Calculated properties

purple plague (Al2Au) (space group No. 225), (3 1 1) surface plane, 9.1 Å thin film by r²SCAN → calculated electronic band gap 0.0 eV; vs measured: bulk Al2Au (Fm-3m): band gap 0 eV (a metal, no gap)
NiPt2Y3 (space group No. 11), neutral Pt-site vacancy (next to 2 Ni and 7 Y), 24-atom host supercell by r²SCAN → DOS near EF (about ±0.4 eV) 0.657 states/eV per atom
Al3VZr2 (space group No. 166), Ge-on-Al substitution, substitution level 1/12 by SCAN+rVV10 → DOS near EF (about ±0.4 eV) 0.816 states/eV per atom
In4As3PS8Se8 (space group No. 5) by PBEsol → volume per atom 26 A^3/atom
PtIr2Ge4 (space group No. 12), (0 0 1) surface plane, 5.6 Å thin film by r²SCAN → mean nearest-neighbour (NN) spacing 2.444 Å, film thickness measured between the outermost atomic centers 3.395 Å, minimum atomic pair distance r_min 2.436 Å
GaIn4AsSb4 (space group No. 160), (11-20) surface plane, 6.7 Å thin film by HSE06 → calculated direct gap Eg,dir 1.028 eV
HRhS2, sheet by PBEsol → ionization energy 5.4 eV
SnPd6Ba2P (space group No. 166), neutral Ba-site vacancy, 30-atom host supercell by PBEsol (remark: doubtful: the average over energy may be far from the value at the Fermi level itself, and can even change the other way) → DOS near EF (about ±0.4 eV) 0.401 states/eV per atom
AuIr2La3Mg3 (space group No. 189), (10-10) surface plane, 13.1 Å thin film by r2SCAN+SOC (remark: doubtful: it includes the strain energy of another functional's geometry) → surface energy per unit area 0.9 J/m²
Sr2VN3 (space group C2/c) by r²SCAN → ΔEf -1.4 eV/atom
CdSbO2F (space group No. 11) by r2SCAN+D3(BJ) → electron band mass 1.18 m0
Pt2TaS3Se3 (space group No. 8) by SCAN+rVV10 → DOS near EF (about ±0.2 eV) 0.465 states/eV per atom
Mn3Al (space group Pm-3m) by SOGGA → magnetization M 1.1 Bohr magnetons per atom
Sc5PS4 (space group No. 71), (0 1 0) surface plane, 10.3 Å thin film by PBEsol → surface energy per unit area 0.7 J/m²
AlInSc2N4 (space group No. 99), (1 1 0) surface plane, 4.5 Å thin film by PBEsol → ionization energy 4.0 eV
Bi3Sb3S4Te5 (space group No. 1) by LDA → electron band mass 0.19 m0